DFT results

orthorhombic Ir₆Zn₃ZrAl₂ (Immm, no. 71), -0.75% biaxial strain parallel to (100) by PET-OMat-S (machine-learned potential) -> average volume per atom 14.4 Å³ per atom
monoclinic VSnPtSe₆ (Cm, no. 8) by r²SCAN+D3(BJ) -> V-site bond length averaged over the 6 nearest neighbours 2.544 Å
hexagonal NaTaO₂ (P6₃/mmc, no. 194) by DFT (PBEsol) -> hole conductivity effective mass (directional harmonic mean) 0.629 m0, Hill shear modulus 113.3 GPa, aggregate Young's modulus Y (VRH) 276.6 GPa, elastic stiffness constant C11 411.4 GPa, elastic stiffness constant C12 112.2 GPa
Sr3Ga2Se6 (I4/mmm) by DFT (PBEsol) -> elastic stiffness constant C33 84.11 GPa, elastic stiffness constant C44 7.90 GPa, Poisson's ratio from the Hill-averaged bulk and shear moduli 0.414, polycrystalline longitudinal sound velocity 3.450 km s⁻¹, S-wave velocity of the polycrystalline material 1.324 km s⁻¹, ΘD (elastic) 149.4 K
rhombohedral indium trichloride (R3̄, no. 148), under an applied pressure of 3 GPa by r²SCAN+D3(BJ) -> average volume per atom 23.4 Å³ per atom
tetragonal Ba₃PdO₄ (I4/mmm, no. 139) by PET-MAD-S 1.6 (machine-learned potential) -> Hill shear modulus 26.87 GPa, aggregate Young's modulus Y (VRH) 73.26 GPa, elastic stiffness constant C11 202.2 GPa, elastic stiffness constant C12 111.9 GPa, elastic stiffness constant C13 28.23 GPa, elastic stiffness constant C33 121.5 GPa
rhombohedral Ga₃BP₄ (R3m, no. 160) by GFN1-xTB (tight binding) -> average volume per atom 20.0 Å³ per atom
monoclinic Cu₂B₂S₃Se (C2, no. 5) by PET-OMat-S (machine-learned potential) (remark: without LO-TO splitting) -> ω_max(Γ) 631 1/cm
tetragonal TiMo₃ (P4/mmm, no. 123) by r²SCAN+D3(BJ)-ATM -> density of electronic states g(E) within roughly 0.2 eV on either side of the Fermi level 0.762 states/eV per atom, Fermi velocity averaged over the Fermi surface 5.691 10⁵ m/s, ħω_p (directional average) 7.557 eV, Drude plasma frequency for light polarized in the basal plane 7.506 eV, intraband plasma frequency ωp (E ∥ c) 7.658 eV, bulk resistivity × MFP, directional mean 6.371 10⁻¹⁶ Ω m²
tetragonal ordered Sn₀.₁₂₅Si₀.₈₇₅ (I4̄2m, no. 121), -2% biaxial strain parallel to (001) by HSE06 hybrid DFT -> calculated direct band gap 1.246 eV
3R-WS2 (R3m) by DD-r²SCANH+SOC -> calculated direct band gap 2.097 eV [measured: smallest direct gap 2.06 eV (3R, 77 K, A exciton transition energy, exciton binding not added)]
Hf2SnS2Se4 (P3m1) by HSE06+D3(BJ) -> average volume per atom 23.1 Å³ per atom
trigonal Ta₃Mo₃Al₂C₄ (P3̄m1, no. 164) by r²SCAN+SOC -> density of electronic states g(E) within roughly 0.4 eV on either side of the Fermi level 0.451 states/eV per atom
monoclinic Hf₅ZrGa₃N₃ (Cm, no. 8) by HSE06 hybrid DFT -> average volume per atom 15.6 Å³ per atom
magnesium metasilicate ilmenite, +4.5% [0001] uniaxial strain by SOGGA -> calculated direct band gap 5.666 eV [measured: unstrained MgSiO3 (enstatite, Pbca): band gap 8.8 eV (300 K, normal-incidence specular reflectance)]
Sn2HfGeN4 (Cm) by AM05 -> calculated direct band gap 1.667 eV